compound	symmetry	case	functional	remark	result
cubic WScRa2O6	#225	neutral V_Ra, supercell size: 40 atoms	HSE06 hybrid DFT	-	DOS within ~0.4 eV of E_F 0.194 states/eV per atom
tetragonal Au4NiY5	#123	-	AM05	-	DOS within ~0.2 eV of E_F 0.657 states/eV per atom
monoclinic TaKO3	#15	Ca_K, 1 in every 8 substituted	HSE06 hybrid DFT	-	lattice parameter a 11.45 Å; cell parameter along the b axis 10.72 Å; c-axis lattice parameter 5.267 Å; average of the 5 shortest interatomic distances from the doping site 2.348 Å; relative change in volume per atom -1.165 %
monoclinic AgCNS	#15	Sb_S, 1 in every 8 substituted	GGA-PBEsol	-	lattice parameter a 8.961 Å; cell parameter along the b axis 8.137 Å; c-axis lattice parameter 7.862 Å; mean distance between the dopant and the closest atom 2.105 Å; relative change in volume per atom 2.682 %
monoclinic NiCoB2	#6	-	mBEEF	doubtful: it includes the strain energy of another functional's geometry	E_mix (ref. NiB and CoB, both Cmcm) 9.399 meV atom⁻¹
monoclinic HfCu2S2Se	#12	-	r2SCAN meta-GGA	-	mean atomic volume 19.8 Å³/atom
CuIn2AsS2	I-4m2	(100) surface, 10.2 Å film	MS0	-	work function φ 4.40 eV
tetragonal Zn2AuNi3	#123	(110) slab, t_film = 4.0 Å	vdW-DF-cx	-	DOS within ~0.2 eV of E_F 0.681 states/eV per atom
hexagonal BiSF	#186	-	PET-MAD-S 1.6+D3(BJ) (machine-learned potential)	-	formation enthalpy -1.42 eV atom⁻¹
trigonal PuH3	#164	Y_Pu, 1 in every 12 substituted	GGA-PBEsol	-	DOS within ~0.4 eV of E_F 1.045 states/eV per atom; spin polarisation in the vicinity of the Fermi level 7.95 %; total magnetic moment per cell 5.025 Bohr magnetons; maximum site-projected spin moment 3.981 Bohr magnetons
Ti6CuAl2	P-62m	-	BEEF-vdW	-	DOS within ~0.4 eV of E_F 1.166 states/eV per atom
L21 InMnNi2	-	neutral In_Mn, supercell size: 32 atoms	GGA-PBEsol	-	average outward relaxation of the first-neighbor shell around the defect 0.045 Å; largest host-atom relaxation distance 0.045 Å
monoclinic GaZnAgSe3	#8	neutral Zn_Ga, supercell size: 36 atoms	GGA-PBEsol	-	DOS within ~0.4 eV of E_F 0.166 states/eV per atom
tetragonal Na2FrAsS4	#121	(100) slab, t_film = 3.6 Å	GGA-PBEsol	-	computed energy band gap 2.12 eV
monoclinic MoTl2O4	#5	Ca_Tl (6-fold site), 1 in every 8 substituted	r2SCAN meta-GGA	-	average of the 6 shortest interatomic distances from the doping site 2.368 Å; relative change in volume per atom -2.831 %
monoclinic V2WNb3C6	#6	neutral v_V (site 1 of 2), supercell size: 24 atoms	r2SCAN meta-GGA	-	DOS within ~0.4 eV of E_F 0.364 states/eV per atom
trirutile Ta2MgO6	-	Br_O (site 2 of 2), 1 in every 24 substituted	r2SCAN meta-GGA	-	lattice parameter a 4.798 Å; c-axis lattice parameter 9.296 Å; average of the 3 shortest interatomic distances from the doping site 2.473 Å; relative change in volume per atom 4.257 %
rutile MoO2	#136	(101) slab, t_film = 5.2 Å	DFT-LDA	-	DOS within ~0.2 eV of E_F 0.396 states/eV per atom; maximum site-projected spin moment 0.000 Bohr magnetons
Zn4Se3Te	I-42m	neutral Te interstitial, 32-atom cell	HSE06 hybrid DFT	-	computed largest energy gap near the Fermi level 1.821 eV; computed gap between the highest occupied and lowest unoccupied levels 1.821 eV
D011 Al3Ni	-	Zn_Ni, 1 in every 8 substituted	r2SCAN meta-GGA	doubtful	DOS within ~0.4 eV of E_F 0.256 states/eV per atom
Mo3Ge2Si4	I4/mmm	(110) surface, 9.1 Å film	GGA-PBEsol	-	work function φ 4.31 eV
tetragonal Au2V3	#139	(110) slab, t_film = 4.3 Å	DFT-LDA	-	work function φ 4.65 eV
FePt12In3	P4/mmm	-	N12	-	DOS within ~0.4 eV of E_F 0.771 states/eV per atom; spin polarisation in the vicinity of the Fermi level -6.16 %; maximum site-projected spin moment 3.139 Bohr magnetons
La2CrFeB8	Amm2	-	PBEsol+DMFT	-	highest long-lived on-site d-electron moment in the paramagnetic (PM) phase 1.430 Bohr magnetons; instantaneous d-shell moment (maximum over sites) 2.316 Bohr magnetons